Computed values

Calculations on a (001) slab of Th2GaAs (space group P4/mmm, #123) with DFT (r2SCAN) yield a N adsorption energy with the functional used in this calculation of -1.44 eV.